DFT results

With HSE06, we obtain for SrAl2HfO6 (#146) a lowest optical phonon frequency at Γ (imaginary shown as negative) of 149.9 cm^-1.

With r²SCAN, we obtain for Zr3Cu (#123) a volume of 20 A^3/atom.

Calculations on YNiCdSi2 (#119) (lattice fixed to that of YNiZnSi2) with HSE06 yield a computed VBM–CBM gap of 0.0 eV.

Calculations on Sn7SSe5Te (#160) (lattice fixed to that of Ge7SSe5Te) with PBEsol yield an electronic density of states near the Fermi level (within about 0.4 eV) of 0.156 states/eV per atom.

With optB88-vdW, we obtain for B33 HfPt (#63) a computed VBM–CBM gap of 0.0 eV.

Calculations on TaWN2 (#26) (lattice fixed to that of TaNbN2) with r²SCAN yield a mean nearest-neighbour distance of 2.015 Å and an average W-site bond length (4 nearest neighbors) of 2.018 Å.

With PBEsol, we obtain for Ba2PbSnSe3S (#6) a VRH shear modulus G of 20.47 GPa, an isotropic Young's modulus in the Voigt–Reuss–Hill (VRH) scheme of 52.79 GPa, a Poisson's ratio (Voigt–Reuss–Hill average) of 0.289, a longitudinal acoustic velocity (polycrystalline average) of 3.426 km/s and a transverse wave speed c_T in a polycrystalline solid of 1.865 km/s.

Calculations on Cr3Al (#225) with PBEsol (remark: doubtful) yield an electronic density of states near the Fermi level (within about 0.2 eV) of 0.537 states/eV per atom, an average Fermi velocity of 1.933 10⁵ m/s, a spin polarization near the Fermi level of -17.87 % and a largest on-site spin moment of 1.907 μ_B.

With optB88-vdW, we obtain for BaSrMg2SeS3 (#25) a ΔE_f of -2.1 eV/atom.

Calculations on MgCd2S3 (#71) with HSE06 yield a volume of 19 A^3/atom.

With HSE06, we obtain for AgCu2Sn2 (#187) (lattice fixed to that of PdCu2Sn2) a computed VBM–CBM gap of 0.0 eV.

Calculations on Sr4Au2AsP (P2/m) with PBEsol yield a volume of 30 A^3/atom.

With PBEsol, we obtain for NiSc (#63) a theoretical density of 5.410 g/cm^3, a mean nearest-neighbour distance of 2.559 Å, a lattice parameter along the a axis of 3.320 Å, a b-axis lattice constant of 9.321 Å, a cell length c of 4.112 Å and an average Sc-site bond length (7 nearest neighbors) of 2.673 Å.

Calculations on YGaCO (R-3m) (-4.5% uniaxial strain along [1-100]) with r²SCAN yield a lowest optical phonon frequency at Γ (imaginary shown as negative) of 90.10 cm^-1, a direction-averaged optical dielectric constant of 7.481 and a long-wavelength refractive index n_∞ averaged over polarisation directions of 2.735.

With r²SCAN+D3(BJ), we obtain for CsLiSnCl6 (P312) (remark: doubtful) a m_h* (harmonic average over directions) of 4.629 m0.

With GFN1-xTB (tight binding), we obtain for SnGe5C2 (#160) a volume of 19 A^3/atom.